Calculated properties

Q: What does optB88-vdW give for a neutral N interstitial in Ca3LaSn12 [P4/mmm] (32-atom cell, from the pure elements) (remark: doubtful: it includes the strain energy of another functional's geometry)?
A: The formation energy is 0.63 eV.

Q: What does r2SCAN give for wurtzite BeO?
A: The lattice constant a is 2.694 Å and the lattice constant c is 4.376 Å.
Experiment gives BeO (P63mc) a = 2.68, c = 4.37 Å (wurtzite).

Q: What does HSE06 give for O substituting for F (site 3 of 3) in In2F3 [P-1] (1 in 18) (remark: doubtful: a missing or small moment may come from starting with too little spin, or none)?
A: The calculated widest gap near the Fermi level is 0.501 eV and the calculated gap between filled and empty levels is 0.000 eV.

Q: What does SOGGA give for a (100) slab of Fe2YGeP [I4mm, No. 107] (3.9 Å slab)?
A: The density of states within about 0.2 eV of the Fermi level is 0.714 states/eV per atom, the spin polarisation near the Fermi level is -7.64 % and the largest spin moment on one atom is 1.280 μB.

Q: What does PBEsol give for the (11-20) surface of Mo3RuCo2Si3 [P3m1] (5.9 Å film)?
A: The density of states within about 0.2 eV of the Fermi level is 0.754 states/eV per atom.

Task: estimate the SevenNet-0 (machine-learned potential) result for LaY6SbO12 [R-3, No. 148].
Answer: volume 15.9 Å³/atom

Task: estimate the HLE17 result for a (101) slab of L10 CuAu [P4/mmm, No. 123] (19.9 Å slab).
Answer: density of states within about 0.2 eV of the Fermi level 0.261 states/eV per atom

Q: What does HISS give for an atomically thin sheet of InBiTe3 [P21/m, No. 11] (2-layer slab)?
A: The calculated band gap is 1.13 eV.

Task: estimate the HSE06+BSE result for Sr2Sb2O4BrCl [Pm].
Answer: binding energy of the lowest direct exciton 0.667 eV and refractive index at 589 nm with excitons 2.141

Q: What does GAM give for In2Ga5P3Sb4 [R3m]?
A: The elastic constant C33 is 102.0 GPa, the elastic constant C44 is 27.74 GPa, the Poisson's ratio (Hill average) is 0.224 and the Vickers hardness (empirical estimate) is 4.688 GPa.

Task: estimate the r2SCAN+rVV10 result for Hf5SSe8Te [Cm, No. 8].
Answer: calculated band gap 0.68 eV

Q: What does PBEsol give for a (110) slab of In8Au [I4/mmm, No. 139] (13.9 Å slab)?
A: The density of states within about 0.2 eV of the Fermi level is 0.425 states/eV per atom.

Task: estimate the HSE06 result for Ta4Mo [I4/mmm].
Answer: density of states within about 0.2 eV of the Fermi level 0.936 states/eV per atom

Task: estimate the HSE06 result for TiGeSe4 [I41/a, No. 88] (remark: doubtful: it includes the strain energy of another functional's geometry).
Answer: formation energy -0.50 eV/atom

Task: estimate the HSE06 result for a (100) slab of Zn2Cd3Te5 [I-4m2, No. 119] (8.9 Å slab).
Answer: ionization energy 5.73 eV

Q: What does HSE06 give for a (010) slab of LaPTe [Pnma, No. 62] (8.0 Å slab)?
A: The calculated band gap is 0.41 eV.